Calculated properties

HSE06@PBE predicts that BaSrHf2O6 (space group Fm-3m) (+1% biaxial strain in the (111) plane, other dimensions held) has a theoretical minimum direct band gap of 5.279 eV.

DFT (PBE) predicts that monoclinic Al2Ga2InP6Y (space group Cm, #8) ((010) biaxial strain, ε = -0.8%) has a theoretical minimum direct band gap of 1.326 eV.

HSE06 hybrid DFT predicts that rhombohedral BiO2Rb (space group R-3m, #166) has a theoretical minimum direct band gap of 2.707 eV.

HSE06@PBE gives a sheet of SnSSe (+4.8% biaxial strain in its plane) a theoretical minimum direct band gap of 2.133 eV.

MS2 gives trigonal BaGa2O8Si2 (space group P-3, #147) a theoretical minimum direct band gap of 4.718 eV.

GLLB-SC predicts that InAlSeTe (space group P3m1) (+1.6% biaxial strain in the (0001) plane) has a theoretical minimum direct band gap of 1.158 eV.

DFT-LDA gives SnGeO4 (space group Cmmm) (+0.5% biaxial strain in the (001) plane) a theoretical minimum direct band gap of 0.823 eV.

HSE06@PBE gives NaBiSSe (space group I41md) (-1% biaxial strain in the (110) plane) a theoretical minimum direct band gap of 1.151 eV.

BLYP+D3 gives tetragonal AlKTe2 (space group I4/mcm, #140) ((001) plane strained biaxially by +2%, remaining dimensions unchanged) a theoretical minimum direct band gap of 1.784 eV.

GLLB-SC gives monoclinic Li5O5Sb (space group C2/m, #12) (ε_[001] = +3%, uniaxial) a theoretical minimum direct band gap of 5.943 eV.

HSE06 hybrid DFT gives monoclinic BiS3Sb (space group C2, #5) ((100) biaxial strain, ε = +2.4%) a theoretical minimum direct band gap of 2.174 eV.

DFT-LDA gives monoclinic ordered Ge0.1Si0.9 (space group Cm, #8) (ε_[010] = +2%, uniaxial) a theoretical minimum direct band gap of 0.841 eV.